[DFT (r2SCAN)] YMnSi [Pnma], neutral Si-on-Mn antisite, 24-atom cell: electronic density of states near the Fermi level (within about 0.4 eV) = 0.563 states/eV per atom, DOS spin polarization near EF = -6.09 %, total magnetization of the cell = 3.216 Bohr magnetons, largest single-site spin moment (m_max) = 3.760 Bohr magnetons
[AM05] Sr-Ca-Ag compound Sr2CaAg2 [P4/mbm, #127]: electronic density of states near the Fermi level (within about 0.4 eV) = 0.644 states/eV per atom
[rev-vdW-DF2] AgSn5 [Fmmm], neutral Sn-on-Ag antisite, 24-atom cell: electronic density of states near the Fermi level (within about 0.4 eV) = 0.464 states/eV per atom
[DFT-PBEsol] zirconium oxide (Zr2O) [P312, #149]: electronic density of states near the Fermi level (within about 0.4 eV) = 0.459 states/eV per atom
[DFT-PBEsol] C2MoSi [P-4m2, #115], neutral V_Mo, 32-atom cell: electronic density of states near the Fermi level (within about 0.4 eV) = 0.531 states/eV per atom
[DFT (r2SCAN)] Nb-Co-Ir compound Nb2CoIr5 [I4/mmm, #139]: electronic density of states near the Fermi level (within about 0.4 eV) = 0.474 states/eV per atom, E_mix (ref. NbIr3 and NbCo3, both Pm-3m) = 9.528 meV atom⁻¹
[OFR2] titanium tantalum niobium carbide (Ti2TaNbC4) [Pmmm, #47], neutral V_Ti, 32-atom cell: electronic density of states near the Fermi level (within about 0.4 eV) = 0.266 states/eV per atom
[DFT (LDA)] W3MoC4 [P-6m2]: electronic density of states near the Fermi level (within about 0.4 eV) = 0.184 states/eV per atom
[BEEF-vdW] Cd-Sc-Bi compound CdScBi [P4/nmm, #129]: electronic density of states near the Fermi level (within about 0.4 eV) = 0.535 states/eV per atom
[DFT (r2SCAN)] scandium aluminum oxide (Sc3AlO) [Pm-3m, #221], Zn_Al, 1 in 8: electronic density of states near the Fermi level (within about 0.4 eV) = 0.627 states/eV per atom
[OFR2] TaRuNi4 [F-43m], Rh substituting for Ru, 1 in 4: electronic density of states near the Fermi level (within about 0.4 eV) = 1.147 states/eV per atom, DOS spin polarization near EF = -11.78 %, total magnetization of the cell = 4.947 Bohr magnetons, largest single-site spin moment (m_max) = 0.373 Bohr magnetons
[r2SCAN+rVV10] Hf-Sn compound Hf5Sn4 [P63/mcm, #193], Sb_Sn (8-fold site), 1 in 16: electronic density of states near the Fermi level (within about 0.4 eV) = 0.449 states/eV per atom
[HISS] yttrium gallium silicide (Y2GaSi2) [P4/mbm, #127]: electronic density of states near the Fermi level (within about 0.4 eV) = 0.280 states/eV per atom
[DFT (r2SCAN)] LaNiRhSbSn [Cmme, #67], Bi_Sb, 1 in 6: electronic density of states near the Fermi level (within about 0.4 eV) = 0.563 states/eV per atom
[DFT-PBEsol] Mg-W-Ir compound MgW4Ir5 [P4/mmm, #123], Mn_W (site 1 of 2), 1 in 16: electronic density of states near the Fermi level (within about 0.4 eV) = 0.590 states/eV per atom, DOS spin polarization near EF = -0.86 %, largest single-site spin moment (m_max) = 1.704 Bohr magnetons
[DFT-PBEsol] strontium copper silicide (Sr2CuSi) [R3m, #160], Ca_Sr (site 2 of 2), 1 in 26: electronic density of states near the Fermi level (within about 0.4 eV) = 0.682 states/eV per atom